| compound | symmetry | case | method | lowest of the three local vibrational mode energies of F (host atoms fixed) [meV] | energy quantum of the second-highest of the three localised fluorine vibrations with the host held fixed [meV] | highest vibrational mode energy ħω of F (host atoms fixed) [meV] |
|---|---|---|---|---|---|---|
| hexagonal AlTi<sub>2</sub>C | P6<sub>3</sub>/mmc | F trapped at a vacancy of Al, F coordinated by 3 Ti | r²SCAN | 36 | 36 | 44 |